First-principles data

| compound | symmetry | system | method | remark | ²⁷Al isotropic hyperfine coupling constant [MHz] | b(²⁷Al) = (A∥ − A_iso)/2 [MHz] |
|---|---|---|---|---|---|---|
| wurtzite AlN | #186 | (Zn_Al + V_Al) complex, charge 0, spin 1, about Cs symmetry, nucleus: Al with 4 N at 1.87 to 1.88 Å, 3.82 Å from the atom with the most spin, mean of 2 alike | PBEsol on HSE06 geometries | the ground state is unsure; may be spin-contaminated; the isotropic part lacks core polarization | -11.5 | 0.53 |
| alpha-Al2O3 | R-3c | interstitial Ta, charge +2, spin 1/2, about Ci symmetry, nucleus: Al with 6 O at 1.80 to 2.01 Å, 2.9 Å from the atom with the most spin, mean of 2 alike | r²SCAN on HSE06 geometries | this charge is never the stable one; the isotropic part lacks core polarization | 8.92 | 0.54 |